Calculated properties

According to DFT (PBEsol), AlZrPt<sub>2</sub> (No. 194) has a resistivity at 300 K of 25 μΩ cm.